DFT results

1. planar-constrained hexagonal h-BeO with 41.7% of the cations replaced by Mg, zero external stress, random alloy modelled by one Be28Mg20O48 SQS: r2SCAN+rVV10 mean Bader charge of Be 1.76 e, mean Bader charge of Mg 1.74 e, mean Bader charge of O -1.75 e